Y2SnC [R-3m] | PBEsol | bulk modulus K: 83 GPa
GaS3Sb3Se3 [No. 146] | SevenNet-l3i5 (machine-learned potential) (remark: doubtful: it relaxed to a cell whose proportions differ from the given one's by over 8%) | bulk modulus K: 18 GPa
AsBInN [No. 160] | PET-OMat-S (machine-learned potential) | bulk modulus K: 109 GPa
Al4CuIr2Pt [No. 21] | HSE06 | bulk modulus K: 203 GPa